{"compound": "wurtzite GaN", "system": "(Li_i–Fe_Ga) defect complex, charge +1, spin 5/2, about Cs symmetry, nucleus: N with 3 Ga at 1.94 to 1.95 Å and 1 Fe at 1.96 Å, 1.96 Å from the atom with the most spin, mean of 2 alike", "method": "DD-PBE0 on HSE06 geometries", "¹⁴N isotropic hyperfine coupling constant [MHz]": 4.72, "dipolar hyperfine coupling T of ¹⁴N (A∥ = A_iso + 2T) [MHz]": 1.03, "quadrupolar coupling constant CQ for nitrogen-14 [MHz]": -0.71, "integrated spin magnetization in the atom's Voronoi volume [electrons]": 0.178}